First-principles data

Q: What does transition-state theory on rev-vdW-DF2//r2SCAN+rVV10 give for the reaction Ru(chd)(CO)3 → Ru(chd)(CO)2* + CO (neutral ligand's displacement; chd = 1,3-cyclohexadiene) on α-cristobalite SiO2(101) with 4.9 single silanols per nm² (1.63 nm² cell) (remark: not checked against measurements)?
A: The log10 k_ads→TS (k in s⁻¹) at 100 °C is -6.5, the log10 k_ads→TS (k in s⁻¹) at 200 °C is -2.2, the log10 k_ads→TS (k in s⁻¹) at 300 °C is 0.6 and the log10 k_ads→TS (k in s⁻¹) at 400 °C is 2.6.

Task: estimate the PBEsol result for Ir5 cluster adsorbed on clean MgO(100) (unreacted with the surface) (remark: the same calculation in r2SCAN+rVV10 missed its lab check; a larger cell may hold a lower, longer shape; the program warned about an electronic state; the flat form isn't level).
Answer: energy of the heaped or upright form less the flat-lying form -1.88 eV

Q: What does r2SCAN+rVV10 give for an O atom (in C5HF6O2; bonded to C, and to Hf of the surface) of reacted hexafluoroacetylacetone (enol) (split into C5HF6O2 (on Hf) and H (on O)) on amorphous HfO2 with 6.7 OH per nm² (coverage 0.84 per nm²) (remark: one small patch, and a learned potential made the glass; other products may be lower)?
A: The d_O-C is 1.26 Å, the O–Hf bond length to the surface is 2.31 Å and the Δz above the uppermost heavy atom of the adsorbate-free surface is -1.0 Å.

Q: What does r2SCAN+rVV10 give for a polar o-phase (Pca21) ZrO₂ (101) film with 4 layers of metal ions and vacuum on both sides (polar axis c, with 1 × (F⁻ added on the positive face and O replaced by F on the negative face) per 37 Å² cell) (remark: not checked against measurements)?
A: The diagonal component of the surface stress tensor along the 5.06 Å cell edge (tension positive) is -0.56 N/m, the surface stress ⊥ 5.06 Å cell edge (+ tensile, − compressive) is 2.65 N/m and the absolute value of the shear surface stress τ_xy with x parallel to the 5.06 Å lattice vector is 0.20 N/m.

Q: What does HSE06 on r2SCAN geometries give for an O atom (bonded to 1 Ga and 2 Zn; 3.56 Å from the defect) at an O vacancy holding one H (charge -1; as H on metal; the missing O was bonded to 1 Ga and 2 Zn; nearest metals Ga at 1.9 Å, Zn at 2.0 Å, Zn at 2.5 Å, Zn at 3.5 Å and Zn at 3.6 Å) in amorphous multicomponent oxide with In, Ga and Zn cations in a mole ratio of 1:1:4 (remark: such values missed their lab check; a learned potential made the glass; metals trap two of the electrons, and in HSE06 such forms are almost never as stable as charge +1; includes a lasting rearrangement of the glass)?
A: The C_Q(¹⁷O) is 4.17 MHz.

Task: estimate the r2SCAN with semicore states result for an O atom (bonded to 3 In at 2.06 to 2.11 Å) in amorphous In2O3 (defect-free, quenched sample 4) (remark: such values missed their lab check; a learned potential made the glass).
Answer: C_Q(¹⁷O) 6.09 MHz

Q: What does HSE06 (partly with r2SCAN force constants) + T-matrix and Boltzmann transport give for Zn in an interstitial position in cubic diamond (carbon) (charge +2, no free-carrier scattering) (remark: the same calculation in r2SCAN missed its lab check on dopants that give free carriers; may not be converged in the phonon mesh; from a small supercell, whose images affect the defect strongly)?
A: The defect density required to reduce the lattice thermal conductivity by 10% at 300 K is 7.9e+17 per cm³ and the defect density required to reduce the lattice thermal conductivity by 50% at 300 K is 1e+19 per cm³.

Task: estimate the PBEsol ΔSCF on HSE06 geometries result for a Zr atom (bonded to 7 O at 2.03 to 2.42 Å; 5.1 Å into the amorphous ZrO2 from the SiO2/ZrO2 interface nearest the channel's lower face) in a stack of ZrO₂/SiO₂/Si(001) (remark: atoms' shifts narrowly missed their lab check; one small model of the interface; a final state kept from drawing electrons into an empty level).
Answer: ΔBE(Zr 3d) vs. the amorphous ZrO₂ interior mean 0.02 eV, initial-state component of the zirconium 3d chemical shift from the mean peak position inside the amorphous ZrO₂ 0.08 eV and final-state term of ΔE_B(Zr 3d) relative to the mean line inside the a-ZrO₂ -0.06 eV

Q: What does B2GP-PLYP-D3(BJ)//ωB97X-D3(BJ) give for the gas-phase dissociation ZnMe(Me-amd) → Zn(Me-amd) + CH3 (Me-amd: N,N'-dimethylacetamidinato) (remark: not checked against measurements)?
A: The 0 K bond dissociation energy is 3.08 eV.

Task: estimate the PBEsol on rescaled r2SCAN geometries result for a freestanding [0001]-oriented nanowire, 0.99 nm in diameter, of ruthenium metal (Ru) in P6₃/mmc (24 atoms per repeat) (remark: functionals differ widely on its moments).
Answer: maximum atomic magnetic moment 0.41 μB, minimum local magnetic moment (negative if antiparallel to the largest) -0.41 μB and sum of local magnetic moments per 24-atom cell 0.00 μB

Task: estimate the PBEsol + a Boltzmann size-effect model result for Ti3B4 in Immm (averaged over orientations, single crystal with fully diffuse surfaces) (remark: not checked against measurements; its bulk resistivity comes from a calculation that missed its lab check).
Answer: thin-film resistivity at 295 K and 5 nm thickness 30.1 micro-ohm cm, thin-film resistivity at 295 K and 10 nm thickness 22.4 micro-ohm cm, thin-film resistivity at 295 K and 20 nm thickness 18.2 micro-ohm cm and thin-film resistivity at 295 K and 50 nm thickness 15.7 micro-ohm cm

Q: What does PBE0-D3(BJ)/SMD//B3LYP-D4 give for the aqueous Ge–H oxidation reaction between CH3C(O)OOH and the GeH(GeH₃)F-H cluster model of Ge (3 further explicit waters, etchant at 1 mol/L, an alternative to the lowest path found, one-step oxidation) (remark: this method missed its lab check; ωB97M-V's barriers for Ge and SiGe are far above those from measured etch rates)?
A: The free energy of activation ΔG_act (25 °C, max. rise from reactants or any prior minimum) is 105.9 kJ/mol.